First-principles data

Task: estimate the HSE06 result for a substitutional iridium impurity at the zirconium site in baddeleyite (ZrO2) (in its lowest form at each charge) (remark: the spin is unsure; not checked against measurements).
Answer: charge-state transition level (+/0) referenced to the VBM 1.73 eV, pressure coefficient of ε(+1/0) − EV -5 meV/GPa and d(EC − ET)/dp, +1/0 level 1 meV/GPa

Task: estimate the HSE06 result for the aluminum interstitial in zinc-blende GaP (F-43m) (remark: a lower state may be missing; the guest may have taken a host atom's site; a charge may not be stable; this method missed its lab check).
Answer: charge-state transition level (+/-) referenced to the VBM 2.17 eV and charge-state transition level (+/-) under the CBM 0.09 eV

Task: estimate the DD-RSH-CAM result for the tantalum interstitial in anatase TiO2 (I41/amd) (remark: a lower state may be missing; spin-orbit coupling matters here, and is left out; less sure for a partly filled d or f shell; an unsure finite-size correction; this method missed its lab check).
Answer: charge-state transition level (5+/4+) referenced to the VBM 3.90 eV and charge-state transition level (5+/4+) under the CBM 0.76 eV

Q: What does DD-r2SCAN give for a substitutional mercury impurity at the indium site in c-In2O3 (in its lowest form at each charge) (remark: not checked against measurements)?
A: The charge-state transition level (+/0) referenced to the VBM is 1.26 eV, the pressure coefficient of ε(+1/0) − EV is 5 meV/GPa and the d(EC − ET)/dp, +1/0 level is 30 meV/GPa.

Q: What does PBEsol on r2SCAN geometries give for an extra Li atom in hydrogenated amorphous silicon carbonitride (SiCN:H) with 21% H (mean over cells' lowest sites) (remark: not checked against measurements; the glass is a bond-switching model; charge or spin leaves the guest in some cells; the guest binds to a flaw of the glass in some cells)?
A: The charge-state transition level (+/0) referenced to the VBM is 1.49 eV.

Q: What does r2SCAN+rVV10 with HSE06 band edges give for Y on Ge's site in cristobalite-like GeSe2 (I-42d) (remark: less sure for a partly filled d or f shell; this method missed its lab check)?
A: The charge-state transition level (+/-) referenced to the VBM is 0.58 eV and the charge-state transition level (+/-) under the CBM is 1.80 eV.

Task: estimate the r2SCAN result for Ag on Ga's site in β-Ga2O3 (C2/m) (on the Ga site with 6 O neighbours at a mean 2.00 Å, net spin 0 μB at charge +2 and 1 μB at charge +1) (remark: one charge would lose its carrier to a band; this method missed its lab check).
Answer: charge-state transition level (2+/+) referenced to the VBM -0.14 eV and charge-state transition level (2+/+) under the CBM 3.17 eV

Task: estimate the HSE06 + a hydrogenic model with r2SCAN's band mass result for a substitutional iodine impurity at the carbon site in zinc-blende SiC.
Answer: charge-state transition level (+/0) referenced to the VBM 2.19 eV and donor ionization energy (+/0) 0.04 eV